First-principles data

compound	case	functional	remark	result
amorphous phase of SnO2	one Ne atom, at one cell's bottleneck, in a ring of 4 Sn and 4 O atoms, centred 0.65 Å from the nearest atom of the undisturbed glass, closest contact Ne to O 2.18 Å	PBE0-D3(BJ) on r2SCAN+rVV10 geometries	not checked against measurements; a learned potential made the glass; bonds of the glass change	activation energy for permeation, from the gas phase to the top of the easiest path through the glass 3.34 eV; diffusion barrier (highest point on the lowest-barrier path through the glass, relative to the lowest-energy site) 2.48 eV
amorphous phase of La2Si2O7	one Ne atom, one amorphous cell, at the diffusion path's bottleneck, nearest atom 1.87 Å from its center in the gas-free matrix, minimum penetrant–matrix distance Ne–O 2.37 Å	PBE0-D3(BJ) on r2SCAN+rVV10 geometries	not checked against measurements; a learned potential made the glass; bonds of the glass change; the gas only turns or shifts at the saddle; the top is approximate, as no saddle converged	activation energy for permeation, from the gas phase to the top of the easiest path through the glass 1.65 eV
BSG (Si30B8O72, B:Si = 4:15)	one NH3 molecule	PBE0-D3(BJ) on r2SCAN+rVV10 geometries	not checked against measurements; the glass is a bond-switching model; in some cells a lower path may be missing	median permeation activation energy E_P (5 cells, maximum along the most favorable pathway through the glass, measured from the free gas) 0.63 eV; median diffusion barrier over 5 cells (highest point on the lowest-barrier path through the glass, relative to the lowest-energy site) 1.69 eV
amorphous phase of GeSe2	one Ne atom, one amorphous cell, at the diffusion path's bottleneck, nearest atom 2.62 Å from its center in the gas-free matrix, minimum penetrant–matrix distance Ne–Se 2.84 Å	PBE0-D3(BJ) on r2SCAN+rVV10 geometries	not checked against measurements; a learned potential made the glass	activation energy for permeation, from the gas phase to the top of the easiest path through the glass 0.39 eV; diffusion barrier (highest point on the lowest-barrier path through the glass, relative to the lowest-energy site) 0.47 eV
amorphous SiO_x (x = 1.5) in a supercell of composition Si44O66	one N2 molecule, at one cell's bottleneck, in a ring of 6 Si and 6 O atoms, centred 2.18 Å from the nearest atom of the undisturbed glass, closest contact N to O 2.58 Å	rev-vdW-DF2 on r2SCAN+rVV10 geometries	not checked against measurements; the glass is a bond-switching model	activation energy for permeation, from the gas phase to the top of the easiest path through the glass 1.01 eV; diffusion barrier (highest point on the lowest-barrier path through the glass, relative to the lowest-energy site) 1.20 eV
amorphous phase of As2Se3	one CH4 molecule, one amorphous cell, at the diffusion path's bottleneck, nearest atom 2.14 Å from its center in the gas-free matrix, minimum penetrant–matrix distance H–As 2.55 Å	rev-vdW-DF2 on r2SCAN+rVV10 geometries	not checked against measurements; a learned potential made the glass; one of the path's saddles is unconfirmed, so the barrier may be too low; a lower path may be missing	activation energy for permeation, from the gas phase to the top of the easiest path through the glass 0.68 eV; diffusion barrier (highest point on the lowest-barrier path through the glass, relative to the lowest-energy site) 0.90 eV
Si-rich a-SiN:H with 13 at.% H (Si52N56H16 model)	one He atom, at one cell's bottleneck, in a ring of 5 Si and 5 N atoms, centred 1.08 Å from the nearest atom of the undisturbed glass, closest contact He to H 1.72 Å	rev-vdW-DF2 on r2SCAN+rVV10 geometries	not checked against measurements; the glass is a bond-switching model	activation energy for permeation, from the gas phase to the top of the easiest path through the glass 1.70 eV; diffusion barrier (highest point on the lowest-barrier path through the glass, relative to the lowest-energy site) 1.70 eV
amorphous LaAlO3	one Kr atom	rev-vdW-DF2 on r2SCAN+rVV10 geometries	not checked against measurements; a learned potential made the glass; in some cells a lower path may be missing, or what the saddle joins is unconfirmed, or the barrier is only a lower bound for its path	median permeation activation energy E_P (5 cells, maximum along the most favorable pathway through the glass, measured from the free gas) 4.27 eV
amorphous phase of Ta3N5	one H2 molecule, at one cell's bottleneck, in a ring of 4 Ta and 4 N atoms, centred 1.98 Å from the nearest atom of the undisturbed glass, closest contact H to N 1.89 Å	r2SCAN+rVV10	not checked against measurements; a learned potential made the glass; for the intact gas, which may also react with the glass	activation energy for permeation, from the gas phase to the top of the easiest path through the glass 1.99 eV; diffusion barrier (highest point on the lowest-barrier path through the glass, relative to the lowest-energy site) 1.87 eV; ZPE correction to the permeation barrier 0.18 eV
amorphous Si4O5N2	one H2 molecule, at one cell's bottleneck, in a ring of 7 Si, 4 N and 3 O atoms, centred 2.22 Å from the nearest atom of the undisturbed glass, closest contact H to O 2.25 Å	r2SCAN+rVV10	not checked against measurements; a learned potential made the glass	activation energy for permeation, from the gas phase to the top of the easiest path through the glass 0.24 eV; diffusion barrier (highest point on the lowest-barrier path through the glass, relative to the lowest-energy site) 0.36 eV; ZPE correction to the permeation barrier 0.12 eV
amorphous phase of Ga2O3	one Kr atom, at one cell's bottleneck, in a ring of 6 Ga and 6 O atoms, centred 1.69 Å from the nearest atom of the undisturbed glass, closest contact Kr to O 2.55 Å	r2SCAN+rVV10	not checked against measurements; a learned potential made the glass; bonds of the glass change	activation energy for permeation, from the gas phase to the top of the easiest path through the glass 4.55 eV; diffusion barrier (highest point on the lowest-barrier path through the glass, relative to the lowest-energy site) 3.50 eV; ZPE correction to the permeation barrier 0.02 eV
amorphous phase of CaMgSi2O6	one Ar atom, at one cell's bottleneck, in a ring of 1 Ca, 2 Mg, 3 Si and 6 O atoms, centred 1.12 Å from the nearest atom of the undisturbed glass, closest contact Ar to O 2.60 Å	r2SCAN+rVV10	not checked against measurements; a learned potential made the glass; bonds of the glass change	activation energy for permeation, from the gas phase to the top of the easiest path through the glass 2.06 eV; diffusion barrier (highest point on the lowest-barrier path through the glass, relative to the lowest-energy site) 1.41 eV; ZPE correction to the permeation barrier 0.03 eV
amorphous phase of Y2Si2O7	one Ne atom, at one cell's bottleneck, in a ring of 2 Y, 3 Si and 5 O atoms, centred 1.22 Å from the nearest atom of the undisturbed glass, closest contact Ne to O 2.34 Å	r2SCAN+rVV10	not checked against measurements; a learned potential made the glass; bonds of the glass change	activation energy for permeation, from the gas phase to the top of the easiest path through the glass 2.04 eV; diffusion barrier (highest point on the lowest-barrier path through the glass, relative to the lowest-energy site) 2.03 eV; ZPE correction to the permeation barrier 0.04 eV
amorphous phase of ZrSiO4	one triplet O2 molecule, at one cell's bottleneck, in a ring of 3 Zr, 2 Si and 5 O atoms, centred 1.95 Å from the nearest atom of the undisturbed glass, closest contact O to O 2.35 Å	r2SCAN on r2SCAN+rVV10 geometries	not checked against measurements; a learned potential made the glass; bonds of the glass change; the search can miss sites where the gas takes an electron or reacts	activation energy for permeation, from the gas phase to the top of the easiest path through the glass 1.91 eV; diffusion barrier (highest point on the lowest-barrier path through the glass, relative to the lowest-energy site) 1.59 eV
amorphous TiSi2O6	one NO molecule, at one cell's bottleneck, in a ring of 2 Ti, 4 Si and 6 O atoms, centred 1.88 Å from the nearest atom of the undisturbed glass, closest contact N to O 2.46 Å	r2SCAN+rVV10	not checked against measurements; a learned potential made the glass; the search can miss sites where the gas takes an electron or reacts	activation energy for permeation, from the gas phase to the top of the easiest path through the glass 0.68 eV; ZPE correction to the permeation barrier 0.05 eV